At the r2SCAN level, Ce2Ni2In (No. 127) shows a ρλ along the worst axis of 17.8 ×10⁻¹⁶ Ω m².
At the r²SCAN shifted to the HSE06 gap level, La2O2Te (No. 139) shows a refractive index extrapolated to infinite wavelength of 2.44, a high-frequency relative permittivity of 5.96, a n(589 nm) of 2.60, an optical anisotropy Δn in the long-wavelength limit of 0.139, a double refraction for 589 nm light of 0.206 and an Abbe number of 10.
According to r2SCAN, Na4CrIr3S8 (No. 166) has an average Bader volume per Na atom of 9.0 Å3, an average Bader volume per Cr atom of 10.1 Å3, an average Bader volume per Ir atom of 16.2 Å3 and an average Bader volume per S atom of 23.8 Å3.
At the r2SCAN level, Sr2OsO5 (Pnma) shows a m_e* (DOS) of 2.9 m_0, a 300 K effective density of conduction-band states N_C of 1.3e+20 cm⁻³, a separation between the lowest conduction band and the next one of the same spin of 0.01 eV, an effective mass of holes of 5.5 m_0, a m_h* (DOS) of 9.5 m_0 and a N_v at room temperature of 7.4e+20 cm⁻³.